monoclinic hafnium(IV) oxide [P2_1/c], point defect Vac_O, at the O site with 4 Hf neighbors (average distance 2.20 Å), spin moment 1 μB in the +1 charge state and 0 μB in the 0 charge state, with the +1 charge state in a metastable structure by DFT-r2SCAN (remark: such values missed their lab check) => emission linewidth at 0 K for electron capture by the +1 charge state 0.47 eV